An In atom (bonded to 6 O; 3.89 Å from the defect) at interstitial H (charge -1; as a hydroxyl; nearest metals In at 2.6 Å, In at 2.7 Å, In at 2.7 Å, In at 3.0 Å and In at 3.1 Å) in amorphous In-Zn oxide (In:Zn = 5:1) was studied in LAK on r²SCAN geometries (remark: such values missed their lab check, which had only other elements; a learned potential made the glass; it may ionize in a larger cell; metals trap two of the electrons, and in HSE06 such forms are almost never as stable as charge +1; includes a lasting rearrangement of the glass), where its nuclear quadrupole interaction constant C_Q(¹¹⁵In) equals 141 MHz.
Within HSE06 on r²SCAN geometries, an In atom (bonded to 5 O; to 6 O without the defect; 2.24 Å from the defect) at an O vacancy with one H 2.7 Å away (charge -1; as H on metal; the missing O was bonded to 3 In; the metals nearest to the vacant site are Ga at 1.6 Å, In at 2.1 Å, In at 2.1 Å, In at 2.2 Å and In at 3.9 Å) in amorphous indium gallium zinc oxide with an atomic ratio of In:Ga:Zn = 10:1:1 (remark: such values missed their lab check, which had only other elements; a learned potential made the glass; it may ionize in a larger cell; metals trap two of the electrons, and in HSE06 such forms are almost never as stable as charge +1) is found to have a nuclear quadrupole interaction constant C_Q(¹¹⁵In) of -269 MHz.